DFT results

crystal & symmetry & system & functional & result \\
\hline
hexagonal AlFe$_2$Tm & P6$_3$/mmc, hexagonal & - & DFT-r2SCAN & bulk modulus 98 GPa \\
ScMoO2 & C2/c & - & r2SCAN+U+rVV10 & ρ$_{calc}$ 5.18 g/cm³; energy above the lowest-energy combination of other phases 272 meV/atom \\
trigonal SnFe$_5$ & P-3m1, trigonal & (0001) surface & RPBE & RPBE-calculated adsorption energy E$_{ads}$ for COOH -0.45 eV; RPBE-calculated adsorption energy E$_{ads}$ for HCOO -1.21 eV; COOH adsorption energy minus HCOO adsorption energy using the RPBE functional 0.758 eV \\
C40 NbSi2 & P6222 & interstitial O & DFT-r2SCAN & O–host binding energy for a single guest atom 0.44 eV; partial atomic volume of a single added O atom 7.5 Å³; net spin moment change of the simulation cell after inserting one oxygen atom 0.00 μ_B \\
trigonal TaZr$_3$Se$_8$ & P-3m1, trigonal & - & r2SCAN+D4 & G-modulus 23 GPa; tensile modulus 56 GPa \\
anti-Ruddlesden-Popper Ca$_4$Sb$_2$O & - & - & r2SCAN+rVV10 & net magnetic moment μ 0.00 Bohr magnetons per atom \\
Pd4Ge & P-1 & - & revTPSS & ΔE$_f$ -0.39 eV atom⁻¹ \\
tetragonal CoTbC & P4$_2$/mmc, tetragonal & - & DFT-r2SCAN & ρ$_{calc}$ 8.29 g/cm³; energy above the lowest-energy combination of other phases -31 meV/atom; density of states at the Fermi energy 0.22 per eV per atom \\